First-principles data

Formula, Space group, Case, experimental value, Theory, Result
Sc3AlN4, R-3m, +2% biaxial strain in the (0001) plane, -, DFT-PBEsol, lattice parameter a 3.159 Å; cell parameter along the c axis 29.91 Å; ρ 4.200 g/cm³; avg. NN distance r_NN 2.198 Å; shortest bond length from Sc to its first coordination sphere 2.229 Å; longest Sc–X distance (X = first-shell neighbor) 2.235 Å
ZrTa₂C, No. 65, -, -, DFT-r2SCAN, lattice parameter a 4.835 Å; b-axis lattice constant 8.730 Å; cell parameter along the c axis 3.082 Å; ρ 11.87 g/cm³; avg. NN distance r_NN 2.211 Å
Ir₄Ru, No. 87, -, -, DFT-r2SCAN, lattice parameter a 6.058 Å; cell parameter along the c axis 3.830 Å; ρ 20.56 g/cm³; avg. NN distance r_NN 2.696 Å; average distance between Ru and its 12 nearest neighbours 2.705 Å
B2 RhAl, -, -, "a = 2.98 Å (CsCl type), density = 8.1 g/cm³ (X-ray)", DFT-r2SCAN, lattice parameter a 2.978 Å; ρ 8.169 g/cm³; avg. NN distance r_NN 2.579 Å; average distance between Rh and its 8 nearest neighbours 2.579 Å